Calculated properties

cubic BeWO4 (#223) / a fit to the RPA's screening (on r2SCAN's bands) / inverse range of the screening: 1.13 Å⁻¹
hexagonal Zr4C3As(0001) surface (#194) / r²SCAN / work function: 5.59 eV
tetragonal TiPd5Te (#123) / r²SCAN / energy of formation: -0.46 eV/atom
orthorhombic Pr2PdHfO7 (#74) / r²SCAN (remark: 4f moments left out) / net moment: 0.00 μB/atom
SbTe3 (P-3m1), (01-12) surface / r2SCAN+rVV10 / surface energy: 0.31 J/m2
MgSnS2 (Pnma) / r²SCAN / calculated least direct gap: 2.44 eV / calculated band gap with spin-orbit coupling: 2.36 eV
tetragonal LiCaCuZrF8 (#82) / HSE / volume: 12.3 Å³/atom
cubic ordered In0.75Al0.25As (#215) / the study of doping limits (r2SCAN, against HSE06's band edges) / p-type doping limit above the valence-band top: -0.36 eV / n-type doping limit below the conduction-band bottom: -0.88 eV
CaPd2Ga2 (I4/mmm), (105) surface / r²SCAN / work function: 3.56 eV
Sr2SbAs3O12 (P63/mcm) / HSE / energy of formation: -1.84 eV/atom
hexagonal Zr5Bi3(10-10) surface (#193) / r2SCAN+rVV10 / surface energy: 1.20 J/m2
tetragonal CaNiGe3 (#107) / r²SCAN / shear modulus: 39 GPa / Young's modulus: 102 GPa
cubic Mn3FeOs4 (#229) / r²SCAN / volume: 13.4 Å³/atom
orthorhombic Bi3GeVMoO12 (#43) / r²SCAN (remark: with spin-orbit coupling) / energy above competing phases: 43 meV/atom
β-SnWO4 / r2SCAN+U+rVV10 / energy of formation: -1.92 eV/atom; vs measured: SnWO4 (phase not stated): formation enthalpy = -1163 kJ/mol, or -2.009 eV/atom (298 K)
trigonal Bi2Se (#164) / GGA-PBEsol / density: 8.94 g/cm³ / states at Fermi level: 0.15 per eV per atom
Mg11As4Se5 (C2/m), neutral Se vacancy / r²SCAN / change of the net moment by a vacancy: 0.00 μB
Bi3HfTiTa11O36 (P1) / r2SCANh / calculated band gap: 3.86 eV
rhombohedral Mg3Sc4N6 (#166), V_N (q = 0) center / r²SCAN / change of the net moment by a vacancy: 0.00 μB
herzenbergite (SnS) / vdW-DF3-opt2 / energy of formation: -0.54 eV/atom; vs measured: formation enthalpy = -100 kJ/mol (298 K)
CdPt3O6 (Cmmm) / DD-RSH-CAM with spin-orbit coupling / calculated excess of the least direct gap over the band gap by DD-RSH-CAM: 0.05 eV
monoclinic WPt3(20-1) surface (#8) / r²SCAN / surface energy: 2.50 J/m2
orthorhombic Ba2Y3Ge4(010) surface (#62) / r²SCAN / surface energy: 0.70 J/m2
ThZrBi (I4/mmm), (112) surface / r2SCAN+rVV10 / surface energy: 1.35 J/m2